DFT results

With DFT (PBE), we obtain for a slab cut parallel to the (11-20) plane of TiTaC (thickness: approx. 9 Å) an electronic DOS in a window of about ±0.2 eV centered on the Fermi energy of 0.770 states/eV per atom.
Calculations on a slab cut parallel to the (100) plane of ordered TiSi0.5Ge0.5 (with a thickness of about 7 Å, orientation given in the ordered crystal's own axes) with DFT (PBEsol) yield an electronic DOS in a window of about ±0.2 eV centered on the Fermi energy of 0.712 states/eV per atom.
Calculations on ordered WGe0.5Si1.5 (010) (Amm2) (4.6 Å thick) with DFT (r2SCAN) yield an electronic DOS in a window of about ±0.2 eV centered on the Fermi energy of 0.626 states/eV per atom.
Calculations on the (11-20) surface of Zr2CS MAX phase (P63/mmc) (6.8 Å film) with DFT (r2SCAN) yield an electronic DOS in a window of about ±0.2 eV centered on the Fermi energy of 0.500 states/eV per atom.
With DFT (PBEsol), we obtain for the (0001) surface of EuCd2As2 (P-3m1) (21.3 Å film) (remark: doubtful) an electronic DOS in a window of about ±0.2 eV centered on the Fermi energy of 0.280 states/eV per atom and a spin polarisation in the vicinity of the Fermi level of 88.13 %.
Calculations on a slab cut parallel to the (110) plane of KHg2 (thickness ~9 Å, Zn replacing the outermost Hg atoms) with DFT (r2SCAN) (remark: doubtful) yield an electronic DOS in a window of about ±0.2 eV centered on the Fermi energy of 0.388 states/eV per atom.
Calculations on ordered TiSi0.5Ge1.5 (100) (C2) (8.7 Å thick) with PW91 yield an electronic DOS in a window of about ±0.2 eV centered on the Fermi energy of 0.565 states/eV per atom.
Calculations on a sheet of NbSnS4 (P2/m) (3 layers) with r2SCAN+D3(BJ)-ATM yield an electronic DOS in a window of about ±0.2 eV centered on the Fermi energy of 0.435 states/eV per atom.
Calculations on ordered Ta0.5Nb0.5C (11-20) (P-6m2) (7.3 Å thick) with DFT (LDA) yield an electronic DOS in a window of about ±0.2 eV centered on the Fermi energy of 0.517 states/eV per atom.
Calculations on VMoN2 (P-3m1) with DFT (PBEsol) yield an electronic DOS in a window of about ±0.2 eV centered on the Fermi energy of 0.468 states/eV per atom and an average Fermi velocity of 4.999 10⁵ m/s.
With DFT (r2SCAN), we obtain for B19 WIr (001) (14.6 Å thick) an electronic DOS in a window of about ±0.2 eV centered on the Fermi energy of 0.781 states/eV per atom.
With DFT (PBEsol), we obtain for ScHf5 (10-10) (P-62m) (4.8 Å thick) an electronic DOS in a window of about ±0.2 eV centered on the Fermi energy of 1.356 states/eV per atom.
Calculations on 1T-RhTe2 (P-3m1) with DFT (r2SCAN) yield an electronic DOS in a window of about ±0.2 eV centered on the Fermi energy of 0.523 states/eV per atom and an average Fermi velocity of 6.127 10⁵ m/s.
With DFT (PBEsol), we obtain for orthorhombic Ti3Sn (001) (4.7 Å thick) an electronic DOS in a window of about ±0.2 eV centered on the Fermi energy of 1.919 states/eV per atom.
With DFT (PBEsol), we obtain for TaWMo (11-20) (P3m1) (4.5 Å thick) an electronic DOS in a window of about ±0.2 eV centered on the Fermi energy of 1.218 states/eV per atom.
With DFT (PBEsol), we obtain for a (001) film of CaSi (about 10 Å thick) (remark: doubtful) an electronic DOS in a window of about ±0.2 eV centered on the Fermi energy of 0.245 states/eV per atom.
With DFT (r2SCAN), we obtain for the (001) surface of SbTe2I (Pmma) (17.0 Å film) an electronic DOS in a window of about ±0.2 eV centered on the Fermi energy of 0.203 states/eV per atom.
Calculations on a (110) film of NiZn (about 8 Å thick, with Fe for the outermost Zn) with DFT (PBE) yield an electronic DOS in a window of about ±0.2 eV centered on the Fermi energy of 0.710 states/eV per atom, a spin polarisation in the vicinity of the Fermi level of -43.79 % and a max. atomic spin moment ms of 3.063 μB.
Calculations on HfZrN (100) (Cmmm) (11.2 Å thick) with AM05 yield an electronic DOS in a window of about ±0.2 eV centered on the Fermi energy of 0.713 states/eV per atom.
Calculations on eta-TiNi3 (0001) (P6_3/mmc) (10.4 Å thick) with DFT (PBE) (remark: doubtful) yield an electronic DOS in a window of about ±0.2 eV centered on the Fermi energy of 0.525 states/eV per atom.
Calculations on bcc In (110) (8.1 Å thick) with PBE+D3 yield an electronic DOS in a window of about ±0.2 eV centered on the Fermi energy of 0.542 states/eV per atom.
With DFT (LDA), we obtain for orthorhombic NiSi (001) (Pnma) (11.1 Å thick) an electronic DOS in a window of about ±0.2 eV centered on the Fermi energy of 0.379 states/eV per atom.
With DFT (PBE), we obtain for the (100) surface of WMo (Cmmm) (11.0 Å film) an electronic DOS in a window of about ±0.2 eV centered on the Fermi energy of 0.892 states/eV per atom.
Calculations on NiCuAl2 (110) (P4/mmm) (4.1 Å thick) with PW91 (remark: doubtful) yield an electronic DOS in a window of about ±0.2 eV centered on the Fermi energy of 0.365 states/eV per atom.
Calculations on Ag2CuSb (Pmn2_1) with DFT (r2SCAN) yield an electronic DOS in a window of about ±0.2 eV centered on the Fermi energy of 0.204 states/eV per atom.
With DFT (PBE), we obtain for Tl2VCS (11-20) (P-6m2) (6.9 Å thick) (remark: doubtful) an electronic DOS in a window of about ±0.2 eV centered on the Fermi energy of 0.466 states/eV per atom and a spin polarisation in the vicinity of the Fermi level of 57.66 %.
Calculations on PtNiGeSi (010) (P2_1/m) (3.5 Å thick) with optB88-vdW yield an electronic DOS in a window of about ±0.2 eV centered on the Fermi energy of 0.410 states/eV per atom.
Calculations on the (010) surface of HfTiNbN3 (Imm2) (6.5 Å film) with DFT (PBEsol) (remark: doubtful) yield an electronic DOS in a window of about ±0.2 eV centered on the Fermi energy of 0.369 states/eV per atom.
Calculations on CrTe (Fm-3m) with r2SCAN+rVV10 yield an electronic DOS in a window of about ±0.2 eV centered on the Fermi energy of 0.372 states/eV per atom, an average Fermi velocity of 7.781 10⁵ m/s, a spin polarisation in the vicinity of the Fermi level of 100 % and a max. atomic spin moment ms of 3.949 μB. Experimentally, CrTe (NiAs type, P63/mmc) has an ordered moment of 2.45 μB (for Cr).
With DFT (PBE), we obtain for Fe3PtPdNi (Amm2) an electronic DOS in a window of about ±0.2 eV centered on the Fermi energy of 0.551 states/eV per atom, a spin polarisation in the vicinity of the Fermi level of -51.10 % and a max. atomic spin moment ms of 2.989 μB.
Calculations on a sheet of ZrSnSe4 (P2/m) (2 layers) with WC yield an electronic DOS in a window of about ±0.2 eV centered on the Fermi energy of 0.241 states/eV per atom.
With DFT (PBE), we obtain for NbC (P63/mmc) an electronic DOS in a window of about ±0.2 eV centered on the Fermi energy of 0.481 states/eV per atom.